DFT results

MoW3Ta3 (Cm), neutral Ta vacancy (VTa) (site 3 of 3), 28-atom host supercell, chemical potentials taken from the elemental phases | HSE06 (remark: doubtful: it includes the strain energy of another functional's geometry) | E_form: 4.4 eV
ZrSc5P6(010) slab (C2/m), film thickness 5.6 Å | PBEsol | surface formation energy: 1.8 J m-2
Cu2LaSrAs2 (P-3m1), neutral Xe at an interstitial site (Xe_i), 24-atom host supercell, chemical potentials taken from the elemental phases | optPBE-vdW (remark: doubtful: it includes the strain energy of another functional's geometry) | E_form: 7.0 eV
In2Ga2AlAs5 (I-4m2), (100) surface, 4.1 Å film | HSE06 | ionisation energy: 5.6 eV
corundum-type divanadium trioxide | PBEsol+DMFT | largest paramagnetic-state d-shell local moment at long times: 1.615 μB | largest unscreened (instantaneous) d-shell local moment: 2.055 μB
Ti5Zr3PN7 (P1), dopants on nearby sites | OFR2 | D(E) averaged from about 0.4 eV below to about 0.4 eV above EF: 0.446 states/eV per atom
MoW2Ta3(11-20) slab (P3m1), film thickness 9.1 Å | optPBE-vdW (remark: doubtful) | D(E) averaged from about 0.2 eV below to about 0.2 eV above EF: 0.804 states/eV per atom
In6Zr5Mg (P-1), neutral In interstitial (In_i), 24-atom host supercell, chemical potentials taken from the elemental phases | PET-OMAD-S (machine-learned potential) | E_form: 2.1 eV
cubic Laves phase terbium dialuminide, Y incorporated on the Tb sublattice (YTb), 25% Y substitution | r2SCAN (remark: doubtful: the cells may be in different spin or electronic states, so their differences needn't come from the stated change) | D(E) averaged from about 0.4 eV below to about 0.4 eV above EF: 0.898 states/eV per atom | spin polarisation near the Fermi level: -55.49 %
AuAg4Sn, (010) film, about 9 Å thick (on the ordered crystal's own axes), with In for the outermost Sn | PBEsol+D3 | D(E) averaged from about 0.2 eV below to about 0.2 eV above EF: 0.393 states/eV per atom
GeAs2Te4 (R-3m) | rVV10 | calculated width of the largest electronic gap close to EF: 0.218 eV | calculated occupied-unoccupied gap: 0.218 eV
Sn2CaSb (P4/mmm), neutral Sn interstitial (Sn_i), 32-atom host supercell, chemical potentials taken from the elemental phases | r2SCAN | E_form: 1.6 eV
W3Nb3Ta4 (Amm2) | HSE06 | calculated VBM–CBM gap: 0.0 eV
chalcopyrite copper indium ditelluride, W incorporated on the In sublattice (WIn), 25% W substitution | PBEsol+SOC (remark: doubtful: the moment doesn't fit the electron count, so bands are partly filled on this k-mesh) | net spin magnetisation per cell: 0.854 μB | highest spin moment of any atom: 0.578 μB | max. abs. orbital moment on a single atom: 0.011 μB
WV2Si6(001) slab (C222), film thickness 6.4 Å | r2SCAN+rVV10 (remark: doubtful: it includes the strain energy of another functional's geometry) | surface formation energy: 2.5 J m-2
AlIn2ScO6 (R3), neutral In on the Al site (InAl), supercell size: 40 atoms | HSEsol | calculated width of the largest electronic gap close to EF: 4.284 eV | calculated occupied-unoccupied gap: 4.284 eV
pyrite-type palladium dinitride, Ta incorporated on the Pd sublattice (TaPd), 1 out of 16 | MACE-MPA-0 (machine-learned potential) | substitutional energy: -1.5 eV
Fe3RuSr4O12 (P4/mmm), neutral Ru on the Fe site (RuFe) (site 1 of 3), 40-atom host supercell, chemical potentials taken from the elemental phases | HSE06 (remark: doubtful: it includes the strain energy of another functional's geometry) | E_form: -1.1 eV
In3Ag7 (P-1) | r2SCAN | lattice parameter a: 4.264 Å | lattice constant b: 5.921 Å | unit-cell edge length c: 7.852 Å
elpasolite dicesium sodium yttrium hexachloride, neutral Cl vacancy (VCl), 30-atom host supercell, chemical potentials taken from the elemental phases | PBEsol | E_form: 4.4 eV
MgTiCu4In2 (P4/mmm), Pd substituting for Cu, 1 in 16 | r2SCAN | D(E) averaged from about 0.4 eV below to about 0.4 eV above EF: 0.339 states/eV per atom
PtZr4Si(101) slab (P4/mcc), film thickness 4.2 Å | HSE06 | D(E) averaged from about 0.2 eV below to about 0.2 eV above EF: 0.902 states/eV per atom
SiGeC3 (Cm) | optB86b-vdW (remark: doubtful: it includes the strain energy of another functional's geometry) | mixing energy relative to Si2C3 and Ge2C3 in the Cm structure: -1.239 meV per atom
Ga3Cu11 (Pm) | HSE12s | D(E) averaged from about 0.4 eV below to about 0.4 eV above EF: 0.230 states/eV per atom
spinel ZnGa2O4 (Fd-3m), Co substituting for Ga, 1 in 8 | HSE06 (remark: doubtful: it includes the strain energy of another functional's geometry) | substitutional energy: 1.4 eV
InSb3STe5 (Cm) | vdW-DF3-opt2 (remark: doubtful: it includes the strain energy of another functional's geometry) | ΔHf: -0.2 eV atom⁻¹
Ni3RuSi4 (R3), Ge incorporated on the Si sublattice (GeSi) (next to 6 Ni, 1 Ru and 6 Si), 1 out of 16 | HSE06 | substitutional energy: 0.7 eV
ZrHfS3 (C2/m) | r2SCAN | cell volume per atom: 20 Å^3/atom
Be3ZnTe4 (P-43m), Sb substituting for Te, 1 in 32 | OFR2 (remark: doubtful: it includes the strain energy of another functional's geometry) | substitutional energy: 1.8 eV
MoTi2HfN4 (P-3m1) | HISS | D(E) averaged from about 0.2 eV below to about 0.2 eV above EF: 0.239 states/eV per atom
SrRbSb(100) slab (P4/nmm), film thickness 5.6 Å | TASK | ionisation energy: 1.9 eV
Ca2SCl2 (R-3m) | PBEsol | harmonic mean of the directional hole effective masses: 0.975 m₀